Simulation summary

B2 AlRh, (221) face / DFT-r2SCAN / WF 4.64 eV
LiMg2Ag2 in Cmcm, (001) surface / DFT-r2SCAN / WF 3.83 eV
Ti₄SiN₂ in Cmcm, (130) face / DFT-r2SCAN / WF 3.83 eV
Y4Te2Se in R-3m, (10-11) surface / DFT-r2SCAN / WF 3.14 eV
Zr₂Hf₂O in C2/m, (001) face / DFT-r2SCAN / WF 3.79 eV
Ho5Tl2Ga in I4/mcm, (321) surface / DFT-r2SCAN / WF 3.49 eV
AlTlSc₄ in P6̄m2, (112̄4) face / DFT-r2SCAN / WF 3.71 eV
Os₂TaTi in Fm3̄m, (110) face / r2SCAN+rVV10 / WF 4.79 eV
ScIn2 in Cmmm, (131) surface / r2SCAN+rVV10 / WF 4.13 eV
VTiB₄ in P6/mmm, (101̄2) face / DFT-r2SCAN / WF 4.52 eV
CuBaAs₂ in Cmcm, (111) face / r2SCAN+rVV10 / WF 3.79 eV
ThB₁₂ in Fm3̄m, (110) face / r2SCAN+rVV10 / WF 3.54 eV